| formula | space group | case | method | remark | E_surf [J m⁻²] | experimental value |
|---|---|---|---|---|---|---|
| NiSiAs | F-43m, no. 216 | (110)-oriented surface, 3.9 Å film | PET-OMat-S (machine-learned potential) | - | 0.67 | - |
| barium calcium fluoride (BaCaF4) | R-3m, no. 166 | (11-20)-oriented surface, 8.3 Å film | revPBE | - | 0.34 | - |
| hcp titanium | - | (0001)-oriented surface, 9.2 Å film | WC | doubtful: it includes the strain energy of another functional's geometry | 2.14 | Ti (P63/mmc): mean surface energy = 1.7 J/m² |
| TiGe2O6 | C2 | (001) surface, 17.6 Å film | MACE-MPA-0+D3(BJ) (machine-learned potential) | - | 0.73 | - |
| MnFeAl2Sn2 intermetallic | P-4m2, no. 115 | (001)-oriented surface, 17.9 Å film | PET-OMat-S (machine-learned potential) | - | 0.71 | - |
| PtCuAl4 intermetallic | R-3m, no. 166 | (11-20)-oriented surface, 4.1 Å film | DFT (PBE) | doubtful: it includes the strain energy of another functional's geometry | 1.41 | - |
| WNb intermetallic | Cmmm, no. 65 | (010)-oriented surface, 18.2 Å film | PET-OMat-S (machine-learned potential) | - | 2.59 | - |
| FeCoNiAl intermetallic | P4mm, no. 99 | (110)-oriented surface, 4.1 Å film | EAM (force field) | - | 1.59 | - |
| FeCoPt2 intermetallic | Pmmm, no. 47 | (110)-oriented surface, 4.3 Å film | DFT (PBEsol) | - | 2.03 | - |
| scandium aluminum nitride (Sc5AlN6) | C2/m, no. 12 | (100)-oriented surface, 13.4 Å film | PW91 | doubtful: it includes the strain energy of another functional's geometry | 1.05 | - |
| Ga2AlPAs2 | P3m1 | (11-20) surface, 6.0 Å film | DFT (PBE) | - | 0.69 | - |
| PdSeS | Pca2_1, no. 29 | (010)-oriented surface, 17.1 Å film | PET-OMAD-S (machine-learned potential) | - | 0.81 | - |
| cobalt tungsten phosphide (CoWP) | Pnma, no. 62 | (001)-oriented surface, 10.0 Å film | vdW-DF | - | 2.19 | - |
| PdNiGeSi | P21/m | (010) surface, 5.2 Å film | DFT (PBEsol) | - | 1.59 | - |
| Si2CGe | P3m1, no. 156 | (11-20)-oriented surface, 3.4 Å film | SevenNet-0 (machine-learned potential) | - | 0.67 | - |
| ZrTiCS | R3m, no. 160 | (11-20)-oriented surface, 5.0 Å film | vdW-DF-cx | doubtful: it includes the strain energy of another functional's geometry | 2.42 | - |
| D022 TaAl3 | I4/mmm | (100) surface, 15.3 Å film | DFT (PBEsol) | - | 2.15 | - |
| Hf3C2N | C2/m, no. 12 | (100)-oriented surface, 20.5 Å film | PET-MAD-S 1.6 (machine-learned potential) | - | 1.66 | - |
| tungsten dinitride | P6_3/mmc, no. 194 | (11-20)-oriented surface, 7.3 Å film | PET-OMat-S (machine-learned potential) | - | 3.19 | - |
| indium aluminum gallium phosphide (InAlGa2P4) | Cm, no. 8 | (010)-oriented surface, 5.9 Å film | PBE+D3(BJ) | doubtful: it includes the strain energy of another functional's geometry | 0.93 | - |
| GeSi2N4 | P2_1/m, no. 11 | (010)-oriented surface, 7.5 Å film | DFT (PBEsol) | doubtful: it includes the strain energy of another functional's geometry | 2.58 | - |
| ThGaSi | I-4m2 | (100) surface, 4.2 Å film | r2SCAN+D3(BJ)-ATM | - | 1.41 | - |
| wurtzite cadmium oxide | P6_3mc, no. 186 | (11-20)-oriented surface, 5.5 Å film | DFT (PBEsol) | - | 0.88 | CdO (Fm-3m): mean surface energy = 0.5 J/m² (rough surface enthalpy from heat of dissolution of powder, heat of solution calorimetry) |
| ruthenium cobalt silicide (RuCoSi2) | P2_1, no. 4 | (100)-oriented surface, 9.2 Å film | DFT (r2SCAN) | doubtful: it includes the strain energy of another functional's geometry | 2.72 | - |
| gallium antimonide | - | (110)-oriented surface, 4.4 Å film | DFT (PBE) | - | 0.36 | - |
| chalcopyrite copper aluminum ditelluride | - | (110)-oriented surface, 10.8 Å film | PET-OMAD-S (machine-learned potential) | - | 0.37 | - |
| Zr2CN | P4/mmm, no. 123 | (110)-oriented surface, 11.5 Å film | DFT (PBE) | doubtful: it includes the strain energy of another functional's geometry | 1.43 | - |
| Mn3Al | Fm-3m | (110) surface, 4.0 Å film | SevenNet-l3i5 (machine-learned potential) | not the ground state | 1.74 | - |
| thallium bismuth selenide | R-3m, no. 166 | (11-20)-oriented surface, 4.3 Å film | DFT (PBE) | - | 0.18 | - |
| WMoGeSi3 | Amm2, no. 38 | (010)-oriented surface, 6.9 Å film | DFT (r2SCAN) | - | 2.21 | - |
| cadmium zinc telluride (CdZnTe2) | P3m1, no. 156 | (11-20)-oriented surface, 8.8 Å film | PET-MAD-S 1.6 (machine-learned potential) | - | 0.24 | - |
| TaNbN2 | P-6m2 | (11-20) surface, 5.9 Å film | r2SCAN+SOC | doubtful: it includes the strain energy of another functional's geometry | 2.78 | - |